Ga2InAu4, thin film exposing the (10-11) face, about 11 Å thick (on the ordered crystal's own axes), with Al for the outermost Ga
functional: r2SCAN meta-GGA
density of states within about 0.2 eV of the Fermi level: 0.324 states/eV per atom

IrCo (space group P-6m2), (11-20) surface, 7.9 Å film
functional: HISS
remark: doubtful: it includes the strain energy of another functional's geometry
surface energy: 1.19 J/m²

InAu2Gd (space group Fm-3m), (110)-oriented surface, 7.3 Å film
functional: HSE06 hybrid DFT
remark: doubtful: it includes the strain energy of another functional's geometry
surface energy: 0.96 J/m²

CuRhCa3 (space group Pmmn)
functional: DFT (PBEsol)
shear modulus (Hill average): 15.82 GPa
Young's modulus (Hill average): 41.31 GPa
Poisson's ratio (Hill average): 0.306
longitudinal speed of sound in a polycrystal: 3.807 km/s
transverse speed of sound in a polycrystal: 2.014 km/s
elastic Debye temperature: 231.0 K

CuAuPt4 (space group P4/mmm), (101)-oriented surface, 10.7 Å film
functional: vdW-DF3-opt1
density of states within about 0.2 eV of the Fermi level: 1.183 states/eV per atom

triclinic cupric tungstate (space group P-1), Fe_Cu defect, 1 in 4
functional: DFT (PBEsol)
remark: not the ground state
density of states within about 0.4 eV of the Fermi level: 0.324 states/eV per atom
spin polarisation near the Fermi level: -71.86 %
net spin moment of the cell: 7 μB
largest spin moment on one atom: 3.765 μB

Au2Mg5Ba (space group Immm)
functional: DFT-LDA
density of states within about 0.4 eV of the Fermi level: 0.549 states/eV per atom

Mg2Ir3Sb (space group P-3m1), (10-10) surface, 15.3 Å film
functional: rev-vdW-DF2
remark: doubtful: it includes the strain energy of another functional's geometry
surface energy: 1.61 J/m²

IrNb (space group Pmma), (100)-oriented surface, 20.5 Å film
functional: DFT (PBEsol)
density of states within about 0.2 eV of the Fermi level: 0.707 states/eV per atom

MgCo6P4 (space group P-6m2), C substituting for P (9-fold site), 1 in 12
functional: PET-OMAD-S (machine-learned potential)
substitution energy: 2.98 eV

NiCo2Mo (space group I4/mmm), neutral v_Mo defect, 32-atom cell, from the pure elements
functional: MS1
remark: doubtful: it includes the strain energy of another functional's geometry
formation energy: 1.18 eV

ZnMn2C (space group P63/mmc), neutral Mn_Zn defect, 32-atom cell
functional: r2SCAN meta-GGA
remark: doubtful: the result may have an error that comes from the set-up or the analysis
largest spin moment on one atom: 3.948 μB

Ti3Ru (space group P4/mmm), (110) surface, 8.6 Å film
functional: HSE03
remark: doubtful: it includes the strain energy of another functional's geometry
surface energy: 2.03 J/m²

AmP (space group Fm-3m)
functional: r2SCAN meta-GGA
magnetic moment: 3.00 μB per atom

CoTi2Se4 (space group C2/m)
functional: DFT (PBEsol)
density of states within about 0.2 eV of the Fermi level: 0.602 states/eV per atom
spin polarisation near the Fermi level: -12.70 %
largest spin moment on one atom: 0.349 μB

Al2In6P5Sb3 (space group Pm), neutral v_In defect (site 6 of 6), 32-atom cell
functional: r2SCAN meta-GGA
mean outward shift of the defect site's first shell of neighbours: -0.050 Å
largest shift of a host atom: 0.217 Å